We ran PBE on In₂ScGaO₆ (R3) and found that its formation energy referenced to the R3c phases of InScO₃ and InGaO₃ is 3.119 meV/atom.